Crystal & Space group & Case & Method & Remark & Formation enthalpy [eV per atom] \\
\hline
ordered Ga0.375Al0.625N & P3m1, #156 & P3m1 order with 12% unlike pairs & PBE & doubtful: it includes the strain energy of another functional's geometry & -1.17 \\